DFT results

clean Si(100)-p(2×2) with buckled dimers, surface Si atom (bonded to 3 Si, and to O of the adsorbate; 0.4 Å below the adsorbate-free surface's top heavy atom) beside intact adsorbed SiMe3(OH), at a coverage of 0.85/nm²
functional: r2SCAN on r2SCAN+rVV10 geometries
remark: at best metastable, as a reacted form is lower
atoms-in-molecules (AIM) charge on Si in the ground state: 0.24 e
atoms-in-molecules (AIM) charge on Si with the core vacancy present and its charge counted: -0.50 e

a-Al₂O₃ (7.2 OH/nm²), trichloro(cyclopentadienyl)hafnium adsorbed, 1.11 nm² supercell
functional: transition-state theory on HSE06-D3(BJ)//r2SCAN+rVV10
remark: not checked against measurements; includes a surface proton's move; one patch of a glass that a learned potential made; the slab has a lower form
activation energy of non-dissociative desorption at 250 °C (Arrhenius): 1.92 eV
log10 k_des (k_des in s⁻¹) for desorption of the intact molecule at 150 °C: -4.0
log10 k_des (k_des in s⁻¹) for desorption of the intact molecule at 250 °C: 0.4
log10 k_des (k_des in s⁻¹) for desorption of the intact molecule at 350 °C: 3.4
log10 k_des (k_des in s⁻¹) for desorption of the intact molecule at 450 °C: 5.5